First-principles data

Within r2SCAN+rVV10, a C atom (in a molecule with no bond to the surface; bonded to 3 C and Hf; one of 2 alike) of intact adsorbed Hf(MeCp)2Me(OMe) on amorphous SiO2 with 4.1 OH per nm² (coverage 0.69 per nm²) (remark: one small patch, and a learned potential made the glass; the surface is metastable, as it has a lower form) is found to have a shortest bond length C-C of 1.42 Å, a longest bond length C-C of 1.50 Å, a bond length C-Hf of 2.53 Å and a height above the adsorbate-free surface's top heavy atom of 0.9 Å.